Computed values

monoclinic HfO2, Zr_Hf-Si_Hf complex, charge +1, spin 1/2, about C1 symmetry, nucleus: O with 1 Si at 1.78 Å, 1 Hf at 2.39 Å and 1 Zr at 2.52 Å, 2.18 Å from the atom with the most spin; HSE; atomic p spin population ρp (PAW sphere): 0.387 electrons
α-Al2O3, Ca_Al, charge +1, spin 1, about C1 symmetry, nucleus: O with 3 Al at 1.86 to 1.95 Å, 1 O at 2.14 Å and 1 Ca at 2.16 Å, 2.14 Å from the atom with the most spin; HSE; atomic p spin population ρp (PAW sphere): 0.373 electrons
monoclinic ZrO2 in P21/c, no. 14, Ti_Zr-Ge_Zr complex, charge +1, spin 1/2, about C1 symmetry, nucleus: O with 3 Zr at 2.12 to 2.22 Å and 1 Ti at 2.37 Å, 2.51 Å from the atom with the most spin; HSE (remark: a lower, rearranged state exists); atomic p spin population ρp (PAW sphere): 0.016 electrons